## HgMoSe2 (P-6m2)
AFQMC on cohesion (with the RPA's size correction) results
cohesive energy from auxiliary-field quantum Monte Carlo: 3.73 eV/atom
proportion of the cohesion energy arising from correlation effects: 90 %